formula; symmetry; system; method; result; lab value
BaPtAs2; Cmcm; -; r2SCAN+rVV10; "rigidity modulus 33 GPa; Young's modulus of elasticity 88 GPa"; -
ZrGeO4; Cmmm; -; r2SCAN meta-GGA; theoretical VBM–CBM gap 1.99 eV; -
ordered SrSe0.5S0.5; R-3m; -; phonons at Γ and the response to a field (r2SCAN); "total (electronic + ionic) dielectric constant passed to AMSET 10.5; effective PO phonon energy ħω_PO 30 meV"; -
Pr3Bi2Te; C2/c; -; r2SCAN+rVV10, with independent particles; "thin-film extinction coefficient (k) at λ = 365 nm 1.99; film refractive index at 365 nm 2.89"; -
CrVO4-type indium phosphate; Cmcm; -; HSE06 hybrid DFT; static dielectric constant 8.6; -
Li3RhH4; Cmcm; -; r2SCAN meta-GGA; volume 9.2 Å³/atom; -
Sn2Se3 (tin sesquiselenide); P-3m1; -; Eliashberg theory (on r2SCAN's linear response, with PBEsol's spin-orbit correction); "r2SCAN superconducting coherence length in the clean limit, including any spin-orbit correction 134 nm; r2SCAN λ⟨ω²⟩ with spin-orbit correction where applied 80 meV²; electron-phonon-coupling-weighted log-average phonon energy 8.1 meV"; -
MgGaAl; I4_1/amd; -; r2SCAN meta-GGA; volume 17.8 Å³/atom; -
Li3Mg4Ni; P4/mmm; (102) surface; r2SCAN meta-GGA; surface energy per unit area 0.80 J/m2; -
CdSnAsP; I212121; -; r2SCAN meta-GGA; theoretical Kane energy parameter of the lowest vertical band-to-band transition 4.08 eV; -
G-phase Mg6Ni16Ge7; -; -; phonons alone in r2SCAN, at 300 K; "r2SCAN electron mean free path at 300 K, including any spin-orbit correction 3.8 nm; phonon-limited electrical resistivity at 300 K 63.46 uOhm cm"; -
ZnTe (zinc telluride); P6_3mc; start: r²SCAN; GW (G0W0 from r2SCAN); theoretical VBM–CBM gap 2.50 eV; ZnTe (F-43m): band gap 2.2 eV (approximate)
hexagonal InGaO3; -; -; B3LYP; ΔHf -1.84 eV/atom; -
Cu2CdSiSeS3; Pmn21; (110) surface; r2SCAN meta-GGA; surface energy per unit area 0.31 J/m2; -
Ca3(BO3)2; R-3c; -; r2SCAN, of the electrons alone, at long wavelengths; "optical index n 1.736; optical birefringence 0.114"; -
GeSe2 (germanium diselenide); I-42d; -; HSE06 hybrid DFT; largest principal value of the lattice thermal conductivity tensor at 300 K (HSE06, phonon BTE) 4.45 W m-1 K-1; -
CaAl2P2; P6_3/mmc; -; r2SCAN meta-GGA; "rigidity modulus 52 GPa; Young's modulus of elasticity 126 GPa"; -
SnV3O9; Cc; -; r2SCAN+U; "crystallographic density Dx 4.03 g/cc; formation energy ΔEcp relative to the most competing phases 69 meV atom⁻¹"; -
Ba2ZnSe3; Pnma; -; r2SCAN meta-GGA; ΔHf -1.88 eV/atom; -
Ge3As2O9; P6_3/m; -; BSE on r2SCAN; "O K-edge linear dichroism 1.50 Mb; redshift of the first oxygen K-edge peak from the conduction band onset by the Bethe-Salpeter equation 0.8 eV"; -
Sr3Zn4; Immm; -; r2SCAN meta-GGA; B0 29 GPa; -
Y3AlO; Pm-3m; -; r2SCAN meta-GGA; ΔHf -1.49 eV/atom; -
Pd4Cu5Sb; P-1; (01-1) surface; r2SCAN meta-GGA; WF 4.54 eV; -
π-erbium orthoborate; -; -; r2SCAN with the gap of HSE06, with independent particles; "thin-film extinction coefficient (k) at λ = 193 nm 0.00; film refractive index at 193 nm 2.00"; -